r2SCAN ΔSCF on r2SCAN+rVV10 geometries run on α-cristobalite SiO2(101) with 4.9 single silanols per nm², C atom (in a molecule with no bond to the surface; bonded to 3 H and C) of intact adsorbed SiMe3(OEt), coverage 0.61 per nm² (remark: not checked against measurements) finished: core-level C 1s binding-energy shift (relative to C bonded to 3 H and C in gaseous SiMe3(OEt)) = -0.02 eV, initial-state part of the C 1s shift (relative to C bonded to 3 H and C in gaseous SiMe3(OEt)) = 0.59 eV, final-state (screening) part of the C 1s shift (relative to C bonded to 3 H and C in gaseous SiMe3(OEt)) = -0.61 eV